DFT results

Calculations on Ta6GaSi (space group P-6m2) with r2SCAN yield a calculated density of 14.38 g/cm³, an average nearest-neighbor distance ⟨dNN⟩ of 2.834 Å, a lattice parameter a of 5.730 Å, a unit-cell edge length c of 4.808 Å and a mean distance d_avg of the 12 nearest atoms from the Ta site of 2.890 Å.
Calculations on Cs3PoF (space group Pm-3m, #221) with r2SCAN yield a calculated density of 5.050 g/cm³, an average nearest-neighbor distance ⟨dNN⟩ of 3.198 Å, a lattice parameter a of 5.907 Å and a mean distance d_avg of the 2 nearest atoms from the Cs site of 2.953 Å.
With r2SCAN, we obtain for La2Rh3Ag (space group R-3m, #166) a calculated density of 9.882 g/cm³, an average nearest-neighbor distance ⟨dNN⟩ of 2.856 Å, a lattice parameter a of 5.564 Å, a unit-cell edge length c of 13.06 Å and a mean distance d_avg of the 6 nearest atoms from the Ag site of 2.705 Å.
With r2SCAN, we obtain for Ag2ScAsSe4 (space group Imma) a calculated density of 6.235 g/cm³, an average nearest-neighbor distance ⟨dNN⟩ of 2.753 Å, a lattice parameter a of 7.868 Å, a b-axis length of 7.883 Å, a unit-cell edge length c of 11.19 Å and a mean distance d_avg of the 6 nearest atoms from the Sc site of 2.730 Å.
Calculations on Ca2HfGeO6 (space group I4/m) with HSE06 yield a calculated density of 6.146 g/cm³, an average nearest-neighbor distance ⟨dNN⟩ of 2.015 Å, a lattice parameter a of 5.431 Å, a unit-cell edge length c of 7.826 Å and a mean distance d_avg of the 6 nearest atoms from the Hf site of 2.043 Å.
Calculations on NbPt2SSe5 (space group Cm, #8) with r2SCAN+D3(BJ) yield a calculated density of 7.796 g/cm³, an average nearest-neighbor distance ⟨dNN⟩ of 2.476 Å, a lattice parameter a of 18.45 Å, a b-axis length of 3.603 Å, a unit-cell edge length c of 5.833 Å and a lattice angle β of the conventional cell of 90.69 degrees.
With r2SCAN, we obtain for Y5SeP4 (space group R-3m) a calculated density of 4.645 g/cm³, an average nearest-neighbor distance ⟨dNN⟩ of 2.810 Å, a lattice parameter a of 4.026 Å, a unit-cell edge length c of 49.46 Å and a mean distance d_avg of the 6 nearest atoms from the Y site of 2.851 Å.
With r2SCAN, we obtain for V2CuGe (space group Ama2, #40) a calculated density of 7.483 g/cm³, an average nearest-neighbor distance ⟨dNN⟩ of 2.395 Å, a lattice parameter a of 4.512 Å, a b-axis length of 6.832 Å, a unit-cell edge length c of 6.855 Å and a mean distance d_avg of the 12 nearest atoms from the Ge site of 2.647 Å.